{"formula": "C16H20B2N2", "sg": "P-1, triclinic", "xc": "the Bethe-Salpeter equation (on r2SCAN's bands)", "lowest singlet exciton binding energy from the Bethe–Salpeter equation [eV]": 0.852, "ΔEST [meV]": 1737.8, "first bright exciton's oscillator strength in its most strongly absorbed polarisation [per nm³]": 3.9, "total oscillator strength density of the lowest-lying bright exciton [per nm³]": 1.31, "energy of the first non-dark singlet exciton relative to the lowest singlet [meV]": 0.000, "energy of the first bright exciton relative to the lowest singlet exciton [meV]": 0.000}
{"formula": "Na9RhSi6O18", "sg": "Pc", "xc": "the Bethe-Salpeter equation (on r2SCAN's bands)", "lowest singlet exciton binding energy from the Bethe–Salpeter equation [eV]": 3.016, "ΔEST [meV]": 554.2, "energy of the first non-dark singlet exciton relative to the lowest singlet [meV]": 2604}